DFT results

compound  symmetry  case  theory  remark  result
VWS3Se  P3m1  phosphorus at the sulfur position (site 1 of 6), 1-in-18 replacement  PET-OMat-S (machine-learned potential)  doubtful: it includes the strain energy of another functional's geometry  substitution energy 1.45 eV
W8Ti  I4/mmm  (110) facet, t_film = 13.4 Å  v2-sregTM  -  work function 4.93 eV
Sn2Si9C  P3m1  neutral silicon self-interstitial, 36-atom simulation cell, with respect to the elemental phases  DFT (PBEsol)  -  formation energy 1.80 eV
Zn4CdMgO6  Pm  neutral vacant oxygen site (site 5 of 6), 24-atom simulation cell, with respect to the elemental phases  DFT (r2SCAN)  -  formation energy 4.67 eV
V3MgO4F4  Pm  neutral vacant vanadium site (next to 6 O), calculated in a cell of 24 atoms  r²SCAN0  -  computed gap between filled and empty levels 2.464 eV; net spin moment of the cell 5 μB; largest spin moment on one atom 1.097 μB
In4PAs2Sb  I-42m  Zn substituting for In, 1 in 16  hybrid DFT (HSE06)  -  computed widest gap near the Fermi level 0.536 eV; computed gap between filled and empty levels 0.000 eV
ScCeSb  I4/mmm  -  DFT (PBEsol)  -  lattice constant a 4.404 Å; lattice constant c 16.25 Å; density 6.468 g/cm³; mean distance to the nearest neighbour 3.084 Å; shortest distance between two atoms 3.024 Å
SnSi3  P-4m2  neutral Si vacancy (site 1 of 5), 24-atom cell, Sn-rich  DFT (PBEsol)  -  formation energy 2.08 eV